DFT results

C9H12N8 (P-1) / r2SCAN+rVV10 shifted to the HSE06 gap / onset of direct absorption at 1 per μm 4.07 eV / calculated onset above band gap 0.07 eV / onset of direct absorption at 10 per μm 4.15 eV / direct absorption at 589 nm 0.00 per μm / efficiency of an ideal solar cell 0.5 μm thick by direct absorption 0.0 %
Tl<sub>2</sub>Ba<sub>3</sub>SrCu<sub>2</sub>HgO<sub>10</sub> (I4mm) / r2SCAN+U / mean Bader basin volume (Tl) 19.1 Å³ / mean Bader basin volume (Ba) 23.4 Å³ / mean Bader basin volume (Sr) 16.8 Å³ / mean Bader basin volume (Cu) 9.7 Å³ / mean Bader basin volume (Hg) 31.7 Å³ / mean Bader basin volume (O) 14.0 Å³
Sc<sub>2</sub>Ni<sub>2</sub>Ga (Immm) / r2SCAN meta-GGA / mean Bader charge (Sc) 1.51 e / mean Bader charge (Ni) -1.18 e / mean Bader charge (Ga) -0.67 e
Li<sub>2</sub>C<sub>5</sub>O<sub>5</sub>·2H<sub>2</sub>O (C2/c) / r2SCAN+rVV10 / formation energy -1.10 eV/atom
La2RhIn (Pnma) / r2SCAN meta-GGA / absorption of a small sphere in water (400 to 700 nm) 17 μm²/μm³ / absorption of a small sphere in water (700 to 1350 nm) 7.1 μm²/μm³
Sr<sub>2</sub>BiGaO<sub>6</sub> (I4/m) / r2SCAN meta-GGA / energy above hull 22 meV/atom / cohesive energy 4.76 eV/atom / density 7.02 g/cm³ / formation energy with spin-orbit coupling -2.137 eV/atom
Cs6PbSe4 (P63mc) / r2SCAN+rVV10 / field gradient Vzz (Pb) -4.47 ×10²¹ V/m² / field gradient's asymmetry (Pb) 0.00
Sr2CuCrO3S (P4/nmm) / r2SCAN meta-GGA / mean spins with what they induce (Cr) 3 μB